DFT results

Within DFT-r2SCAN, the (100) surface of Ti$_6$IrCo in No. 139 (film 4.3 angstroms in thickness) is found to have a magnetization M of 0.14 μ_B/atom. RhPd$_2$Cu$_5$ in No. 139 was studied in PET-MAD-S 1.6 (machine-learned potential), where its bulk modulus B equals 159 GPa. Within r²SCAN+SOC, La$_2$PtAl$_3$ in No. 166 is found to have a DOS near E$_F$ (about ±0.4 eV) of 0.541 states/eV per atom. A rhodium dopant on a ruthenium site (RhRu) in Na$_4$RuH$_6$ in No. 167 (substitution level 1/4) was studied in DFT-HSE06, where its calculated largest energy gap near the Fermi level equals 2.761 eV and its calculated energy gap between occupied and unoccupied states equals 0.000 eV. Within DFT-r2SCAN, Ti substituting for Nb in Ta2NbSb in P42/mmc (1 in 8) is found to have an a of 5.285 Å, a c of 5.241 Å, a mean dopant–neighbour distance over the 14 closest atoms of 3.058 Å and a volumetric strain based on volume per atom of -0.174 %. Within PET-OMat-S+D3(BJ) (machine-learned potential), a neutral In vacancy (3-fold site) in InAlO3 in R3 (40-atom cell, from the pure elements) is found to have a defect formation energy of 7.04 eV. The (100) surface of Al$_2$BP$_3$ in No. 44 (film 5.4 angstroms in thickness) was studied in DFT-PBEsol, where its electron affinity χ equals 5.25 eV. The (100) surface of beta-bismuth trifluoride (film 6.5 angstroms in thickness) was studied in AM05, where its calculated minimum direct band gap equals 4.857 eV.